* Ba4PdGa in C2/c: r2SCAN average QTAIM atomic volume of Ba 39.1 Å3, average QTAIM atomic volume of Pd 37.8 Å3, average QTAIM atomic volume of Ga 55.6 Å3
* ZnScF5 in C2/c: r2SCAN VB1–VB2 splitting 0.24 eV